Simulation summary

gas-phase ion-pair formation e⁻ + Zr(NMe2)4 → Zr(NMe2)3⁺ + NMe2⁻ + e⁻ by ωB97M-V//ωB97X-D3(BJ) (remark: not checked against measurements) => thermochemical threshold energy at 0 K 8.49 eV
one Ag atom on free-standing monolayer h-BN with a divacancy by r2SCAN+rVV10 (remark: this method missed its lab check) => binding energy (at its deepest site, against the free atom, positive if bound) 4.49 eV, energy relative to the free atom (at the transition state for passing through) -4.37 eV, energy relative to bulk Ag (at its deepest site) -1.32 eV, energy relative to bulk Ag (at the transition state for passing through) -1.21 eV, energy relative to an adatom on the pristine sheet (at its deepest site) -4.19 eV, energy relative to an adatom on the pristine sheet (at the transition state for passing through) -4.08 eV
gas-phase dissociation GeMe3 → GeMe2 + CH3 by r2SCAN-D4//ωB97X-D3(BJ) (remark: not checked against measurements; a structure keeps a stray imaginary mode) => bond dissociation energy at 0 K 2.06 eV
vapor-phase ligand metathesis of YCl3 with BH3 giving YHCl2 and BH2Cl by PBE0-D3(BJ)//ωB97X-D3(BJ) (remark: not checked against measurements) => reaction enthalpy at 298 K 129.5 kJ/mol
anatase-type TiO2 with Sn occupying 2 of the Ti sites in 8 formula units, 1 SQS cell, stress = 0 by HSE06 on r2SCAN+rVV10 geometries (remark: the same calculation in r2SCAN+rVV10 missed its lab check; these methods wrongly put other TiO2 phases below rutile) => energy relative to the rutile phase -39.0 meV per formula unit
AlSb (aluminum antimonide), Mo in an interstitial position by DD-RSH-CAM (remark: a lower state may be missing; spin-orbit coupling matters here, and is left out; less sure for a partly filled d or f shell; a charge may not be stable; this method missed its lab check) => transition level above valence band (+2/+1) 0.15 eV, transition level below conduction band (+2/+1) 1.65 eV
amorphous Si3N4 with 4.3 NH2 and 4.3 NH per nm², H2O adsorbed on a full inhibitor layer of pivalic acid (bound by tBuCOOH + NH2* → C5H9O2* + NH3; 3.4 per nm²), 1.16 nm² cell, gas at 10 Pa by transition-state theory on HSE06-D3(BJ)//r2SCAN+rVV10 (remark: r2SCAN+rVV10 missed its lab check on layers' densities and losses; one patch of a glass that a learned potential made; the slab has a lower form) => log10 of the equilibrium fractional coverage by the intact molecule, ignoring reactions (250 °C) -9.3
gas-phase reaction Ru(C2H5)Cp(CO)2 + SiH(NH2)3 → RuHCp(CO)2 + Si(NH2)3(CH2CH3), second reactant: a molecular model of a hydride on nitride; surface modeled: silicon nitride by ωB97M-V//ωB97X-D3(BJ) (remark: not checked against measurements) => reaction enthalpy at 298 K -71.4 kJ/mol, Gibbs energy of reaction at 100 °C and 1 bar -74.9 kJ/mol, Gibbs energy of reaction at 200 °C and 1 bar -75.9 kJ/mol, Gibbs energy of reaction at 300 °C and 1 bar -76.9 kJ/mol, Gibbs energy of reaction at 400 °C and 1 bar -77.9 kJ/mol
zinc-blende InP (space group F-43m), Nb on In's site, charge +2, no free-carrier scattering by r2SCAN + T-matrix and Boltzmann transport (remark: this method missed its lab check on dopants that give free carriers; the defect's scattering is probably a little low) => lattice thermal conductivity at 300 K (1e17 defects/cm³) 64.0 W/(m K), lattice thermal conductivity at 300 K (1e18 defects/cm³) 62.3 W/(m K), lattice thermal conductivity at 300 K (1e19 defects/cm³) 50.6 W/(m K), lattice thermal conductivity at 300 K (1e20 defects/cm³) 24.9 W/(m K), lattice thermal conductivity at 300 K (1e21 defects/cm³) 10.3 W/(m K)
monoclinic hafnium oxide, P replacing O, O site with 3 Hf ligands, mean bond length 2.08 Å, net spin moment 1 μB when the charge is +6 and 0 μB when it is +5, metastable geometry at charge +5 by DFT-r2SCAN (remark: it has rearranged away from the named sites; one charge is never the lowest (negative U); an unsure charge correction; one vibration describes it poorly; such values missed their lab check) => effective phonon energy (charge +6, along the +6/+5 configuration coordinate) 38 meV, Huang Rhys factor (charge +5, from the geometry of charge +6) 69, effective phonon energy (charge +5, along the +6/+5 configuration coordinate) 27 meV, emission width at 0 K (electron capture at charge +6) 0.43 eV
unsupported 6-cation-layer (010) slab cleaved from ferroelectric o-ZrO2 (Pca21), polar axis ∥ c, biaxial strain ε = +1.5%, uncapped by HSE06 on r2SCAN+rVV10 geometries (remark: not checked against measurements) => energy of the equally strained crystal that it was cut from relative to the bulk monoclinic (P21/c) phase without strain 82.7 meV per cation
amorphous SiO2 with free OH (rearranged, 4.1 HF adsorbed per nm²), simulation cell with a 1.45 nm² cross-section parallel to the surface by r2SCAN+rVV10 (remark: a rebuilt layer, which a real surface needn't reach; one patch of a glass that a learned potential made) => mean Bader charge (added F bonded to 1 Si) -0.87 e, mean F-Si bond length (added F bonded to 1 Si) 1.580 Å
gas-phase reaction P(OH)3 → P(OH)2 + OH by a collision-limit estimate on ωB97M(2)//PBE0-D3(BJ) (remark: not checked against measurements) => log10 of an upper bound on the high-pressure rate constant in s⁻¹ (200 °C) -30.4, log10 of an upper bound on the high-pressure rate constant in s⁻¹ (300 °C) -21.9, log10 of an upper bound on the high-pressure rate constant in s⁻¹ (400 °C) -15.9
amorphous In-Ga-Zn oxide (In:Ga:Zn = 10:1:1), O atom (neighbours In at 2.07 Å (which has 5 O), In at 2.12 Å (5 O), In at 2.16 Å (5 O); 2.6 Å from the defect) at an O vacancy (charge +2; the missing O was bonded to 3 In and 1 Zn; nearest metals Zn at 2.3 Å, In at 2.3 Å, In at 2.4 Å, In at 2.7 Å and Zn at 3.1 Å) by r2SCAN ΔSCF (remark: not checked against measurements; a learned potential made the glass; without the cell's charged background, about 0.2 eV higher per unit of positive charge) => core-level O 1s binding-energy shift (relative to its element's mean in the defect-free film) 0.37 eV
α-gallium oxide (space group R-3c, no. 167), Sb replacing Ga, chemical potentials referenced to the elemental phases by r2SCAN with HSE06 band edges (remark: not checked against measurements) => formation energy with Fermi level in mid gap 1.20 eV, most stable charge with Fermi level in mid gap 2 e
mixed-dimer (2×4) reconstruction of clean GaP(001), reaction SiH4(g) → SiH3* + H* (dissociative adsorption; SiH3 goes to the P atom and H to the Ga atom) at the two atoms of one dimer (bare Ga and bare P), cell cross-section 2.36 nm² parallel to the surface by RPBE//r2SCAN+rVV10 (remark: r2SCAN+rVV10 missed its lab check on barriers) => activation barrier (from the adsorbed state) 0.71 eV, transition-state energy (relative to the separated reactants) 0.76 eV, reverse barrier 1.18 eV, overall barrier (largest rise from any state to a later one) 0.76 eV
fully H-covered Si(111) surface (one terminal H per first-layer Si), band of the rock of CH3 bonded to C (mixed with the C-C stretch of CH3 bonded to C; rock of CH3 bonded to N; the lower in wavenumber of 2 such; 3 modes per cell) at the reacting site after the step Si-H* + Hf(NEtMe)4 → Si-Hf(NEtMe)3* + HNEtMe, cell covering 1.2 square nanometres by r2SCAN+rVV10 (remark: the product may have lower forms) => harmonic wavenumber (intensity-weighted mean) 894 cm-1, harmonic wavenumber with D in place of H 739 cm-1
amorphous Al2O3 with 7.2×10¹⁴ OH/cm², reaction [C6H5N]H* + Mo(NtBu)2(NMe2)2 → [C6H5N]Mo(NtBu)2(NMe2)* + HNMe2 (Mo(NtBu)2(NMe2)2 = bis(tert-butylimido)bis(dimethylamido)molybdenum) at a full inhibitor layer of aniline (bound by aniline + OH* → C6H6N* + H2O; 4.5 per nm²), less one molecule per cell,, cell footprint 1.11 nm² by rev-vdW-DF2//r2SCAN+rVV10 (remark: not checked against measurements; crowded by its periodic images; one patch of a glass that a learned potential made; the slab has a lower form) => activation barrier (from the adsorbed state) 2.85 eV
the gas-phase addition MoO2I2 + HCHO → Mo(HCOO)(OH)I2 by r2SCAN-D4//ωB97X-D3(BJ) (remark: not checked against measurements) => transition-state enthalpy at 298 K (relative to the separated reactants, singlet path, step 1 of 2) 58.3 kJ/mol
amorphous In-Ga-Zn-O (In:Ga:Zn = 1:3:2), O atom (neighbours Ga at 1.82 Å (which has 4 O), Ga at 1.83 Å (4 O), Zn at 2.06 Å (4 O); 3.9 Å from the defect) at an O vacancy (charge 0; the missing O was bonded to 1 In, 1 Ga and 1 Zn; nearest metals Zn at 1.7 Å, In at 2.0 Å, Ga at 2.6 Å, Zn at 3.2 Å and Ga at 3.6 Å), broadening = 1 eV, energy calibrated to expt. ZnO peak by r2SCAN with half a core hole (remark: not checked against measurements; a learned potential made the glass) => peak cross-section of the O K-edge absorption (1st of 3 peaks) 0.88 Mb, peak cross-section of the O K-edge absorption (2nd of 3 peaks) 1.37 Mb, peak cross-section of the O K-edge absorption (3rd of 3 peaks) 0.72 Mb
ZrO2, tetragonal, S.G. P42/nmc, 6.25% of cation sites occupied by Ce, εxx = εyy = -3% referred to the polar phase's (001) plane, this phase's own lowest-energy orientation, one SQS realization, Zr30Ce2O64 by DFT-r2SCAN (remark: not checked against measurements) => shortest edge of the pseudocubic cell 4.946 Å, middle edge of the pseudocubic cell 5.146 Å, longest edge of the pseudocubic cell 5.288 Å
two-atom system of uncharged As and Tc in free space, lowest-lying state found, measured from the free-atom dissociation limit by scalar-relativistic ωB97M-V (remark: not checked against measurements) => interaction energy (0.7 Å apart) 654.0 eV, interaction energy (0.8 Å apart) 399.2 eV, interaction energy (0.9 Å apart) 252.5 eV, interaction energy (1 Å apart) 161.3 eV, interaction energy (1.1 Å apart) 102.9 eV, interaction energy (1.2 Å apart) 65.05 eV
polar o-HfO2 with 6.25% of the cations replaced by Er and 1.56% of the O sites left vacant as compensation, single-domain (001) epitaxial film at +2% in-plane biaxial strain, single Hf30Er2O63 SQS, 1 ∥ long axis, 3 ∥ polarization defined relative to the fluorite phase by r2SCAN+rVV10 (remark: not checked against measurements) => elastic constant C44 86 GPa, elastic constant C55 68 GPa, elastic constant C66 104 GPa
gaseous nitrous oxide (N2O), N atom (bonded to N and O), isolated-molecule calculation by RPBE ΔSCF on r2SCAN+rVV10 geometries => core-level N 1s binding energy (from the vacuum level, calibrated to one measured line) 412.19 eV, core-level N 1s binding-energy shift (relative to N bonded to 3 H in gaseous NH3) 6.67 eV
wurtzite AlN (space group P63mc), Re on Al's site by DD-RSH-CAM => emission width at 300 K (electron capture at charge +2) 0.64 eV
aqueous-phase transformation of octahedral [ZrF3(OH)2(H2O)]⁻ (S = 0) into trigonal bipyramidal [ZrF3(OH)2]⁻ (S = 0), balanced with H2O(l) by r2SCAN-D4/SMD//B3LYP-D4 with no outer waters (remark: not checked against measurements) => standard Gibbs energy change at 25 °C 11.5 kJ/mol
the gas-phase reaction RhF2 → RhF + F by CCSD(T)//PBE0-D3(BJ) (remark: not checked against measurements; spin-orbit coupling is treated only roughly; the program warned about an electronic state) => bond dissociation enthalpy at 298 K 411.0 kJ/mol
NiSi (nickel monosilicide) (space group Pnma, no. 62), Ga replacing Ni by PBEsol on r2SCAN geometries (remark: not checked against measurements) => solution energy (against bulk Ga and bulk Ni) 2.67 eV
the reaction IrCp(CO)2* → Ir(cyclo[CCHCHCHCH])(CO)2* + H* on Ir(211) by RPBE//rev-vdW-DF2 (remark: a pose with a barely broken bond is lower; it probably has a faster way to split) => activation barrier from the adsorbed reactant 0.62 eV
clean GaSb(110), reaction Si (adatom) + Ga (top layer) → Si (top layer) + Ga (adatom) (an adatom's exchange into the top layer), 1.58 nm² cell by rev-vdW-DF2//r2SCAN+rVV10 (remark: not checked against measurements) => reaction energy -0.76 eV
wurtzite GaN (space group P63mc), B on Ga's site next to B on Ga's site, charge +1, spin 1/2, about C1 symmetry, nucleus: Ga with 4 N at 1.93 to 2.00 Å, 2.0 Å from the atom with the most spin by PBEsol on HSE06 geometries => quadrupole coupling eQVzz/h of ⁶⁹Ga 16.7 MHz, net spin on the atom (in its Voronoi cell) -0.003 electrons
atomic O adsorbed on Ru(0001) precovered with 1.3 PhEt per nm², 1.59 nm² cell, PhEt: ethylbenzene by rev-vdW-DF2 (remark: this method missed its lab check on clean surfaces) => formation energy (against H2O(g) and H2(g)) -0.66 eV